Computed values

DFT (PBEsol) run on HfSiC2 (space group P3m1) finished: formation energy from the elements = -0.1 eV atom⁻¹
DFT (LDA) run on rock-salt NiH finished: formation energy from the elements = -0.2 eV atom⁻¹; vs experiment: formation enthalpy = -4.4 kJ/mol
DFT (PBE) run on Ti2IrAl (space group P4/mmm) (remark: doubtful: it includes the strain energy of another functional's geometry) finished: formation energy from the elements = -0.6 eV atom⁻¹
PET-MAD-S 1.6 (machine-learned potential) run on Al3N2Sb (space group P3m1) finished: formation energy from the elements = -0.9 eV atom⁻¹
DFT (PBEsol) run on MoPt2 (space group Immm) finished: formation energy from the elements = -0.4 eV atom⁻¹
MACE-MPA-0 (machine-learned potential) run on ordered Ta0.5Nb0.5C (space group P4/nmm), (2,2) superlattice finished: formation energy from the elements = -0.6 eV atom⁻¹
DFT (PBEsol) run on W2NbCN2 (space group P3m1) finished: formation energy from the elements = -0.6 eV atom⁻¹
DFT (PBE) run on NaLi5Sb2 (space group P3m1) finished: formation energy from the elements = -0.6 eV atom⁻¹
SevenNet-l3i5 (machine-learned potential) run on HfZr2AlN4 (space group I-4m2) finished: formation energy from the elements = -1.4 eV atom⁻¹
DFT (PBE) run on LaRu2P2 (space group I4/mmm) (remark: doubtful: it includes the strain energy of another functional's geometry) finished: formation energy from the elements = -1.0 eV atom⁻¹
DFT (r2SCAN) run on CaSn2Sb2 (space group P-3m1) finished: formation energy from the elements = -0.2 eV atom⁻¹
PET-MAD-S 1.6 (machine-learned potential) run on TaWMoC2 (space group R3m) finished: formation energy from the elements = -0.2 eV atom⁻¹
AM05 run on CaCN2 (space group R-3m) finished: formation energy from the elements = -0.9 eV atom⁻¹; vs experiment: formation enthalpy = -352 kJ/mol, or -0.912 eV/atom (298 K)
PET-OMAD-S (machine-learned potential) run on CsRb2Cl3 (space group P-3m1) finished: formation energy from the elements = -2.0 eV atom⁻¹
DFT (PBEsol) run on InAg2Sb (space group P-6m2) finished: formation energy from the elements = 0.0 eV atom⁻¹
AM05 run on Au2AgSn (space group P-6m2) finished: formation energy from the elements = 0.0 eV atom⁻¹
DFT (PBE) run on WV2Ru (space group Fm-3m) finished: formation energy from the elements = -0.2 eV atom⁻¹
DFT (PBEsol) run on Ba2InSbO6 (space group Fm-3m) finished: formation energy from the elements = -2.3 eV atom⁻¹
DFT (LDA) run on AlCu (space group P4/nmm) finished: formation energy from the elements = -0.2 eV atom⁻¹; vs experiment: AlCu (C2/m): formation enthalpy = -9.8 kcal/mol (298 K)
PW91 run on Al3PSb2 (space group I-4m2) finished: formation energy from the elements = -0.3 eV atom⁻¹
DFT (r2SCAN) run on CsO3Br (space group R3m) finished: formation energy from the elements = -0.8 eV atom⁻¹; vs experiment: formation enthalpy = -374.5 kJ/mol, or -0.7763 eV/atom (single crystal, 298 K)
PET-OMAD-S (machine-learned potential) run on NbAs2 (space group C2/m) finished: formation energy from the elements = -0.6 eV atom⁻¹
DFT (LDA) run on Al2NP (space group R3m) finished: formation energy from the elements = -0.8 eV atom⁻¹
DFT (PBEsol) run on VTaCP (space group P-6m2) finished: formation energy from the elements = 0.0 eV atom⁻¹